Calculated properties

1. Co3Zn (R-3m, rhombohedral), (10-10) surface plane, d_slab = 6.5 Å: r²SCAN surface energy 2.10 J/m2
2. In3Al2P3Sb2 (Cm, monoclinic): vdW-DF2 (remark: doubtful: it includes the strain energy of another functional's geometry) formation energy -0.28 eV/atom